DFT results

At the DFT (r2SCAN) level, Ce<sub>3</sub>Tl (space group Pm-3m) ((001) biaxial strain, ε<sub>∥</sub> = +3%, ε<sub>⊥</sub> = 0) shows a net magnetization of 1.3 μ_B/atom.
At the HSE06@PBE level, cubic SrZrO3 (space group Pm-3m) shows a calculated E<sub>gap</sub> of 5.2 eV.